1. ScInSiGeO7 (No. 5), ordered C2 structure with 0% unlike-atom pairs: LAK (remark: doubtful: it includes the strain energy of another functional's geometry) total energy with respect to the P1-ordered phase -0.092 meV atom⁻¹